Computed values

| crystal | space group | system | functional | C33 [GPa] | C44 [GPa] | Poisson's ratio from the Hill-averaged bulk and shear moduli | aggregate compressional wave velocity VP [km s⁻¹] | polycrystalline shear wave velocity [km s⁻¹] | Debye temperature from elastic wave velocities [K] |
|---|---|---|---|---|---|---|---|---|---|
| BeSeO4 | I-4 | on the lattice of BeSO4 | PBEsol | 79.90 | 36.09 | 0.233 | 4.725 | 2.788 | 403.1 |